## clean Mo(110) vs. a-Si3N4, σ(NH2) = 4.3 nm⁻², σ(NH) = 4.3 nm⁻², initial uptake of Mo(CO)6 after the inhibitor butanal (100 Pa; a full layer wherever it stays), at 10 Pa precursor
transition-state theory on optB88-vdW//r2SCAN+rVV10 (no better than guessing on published processes) results
remark: r2SCAN+rVV10 missed its lab check on sticking probabilities; first steps on ideal surfaces, not a film's selectivity; one patch of a glass that a learned potential made; the slab has a lower form; this approach missed its lab check on selectivity; uptake on Mo(110) may be too low
lg of the substrate-to-substrate uptake rate ratio, Mo(110) divided by Si3N4, T = 150 °C: -36.4
lg of the substrate-to-substrate uptake rate ratio, Mo(110) divided by Si3N4, T = 250 °C: -30.0
lg of the substrate-to-substrate uptake rate ratio, Mo(110) divided by Si3N4, T = 350 °C: -25.7